Calculations on the Ta_Zr-Hf_Zr associate in baddeleyite (ZrO2) (charge 0, spin 1/2, about C1 symmetry, nucleus: Ta with 7 O at 2.01 to 2.24 Å, part of the defect and with the most spin) with DD-PBE0 on HSE06 geometries yield a spin density integrated over the atom's Voronoi cell of 0.642 electrons. Calculations on the La_Hf-F_O associate in HfZrO4 in Pc (polar orthorhombic phase, Hf and Zr in alternate (001) planes, charge -1, spin 1/2, on the O site with 1 Hf and 2 Zr at a mean 2.11 Å, about C1 symmetry, nucleus: Hf with 7 O at 2.05 to 2.25 Å, 3.21 Å from the atom with the most spin) with PBEsol on HSE06 geometries yield a spin density integrated over the atom's Voronoi cell of 0.106 electrons.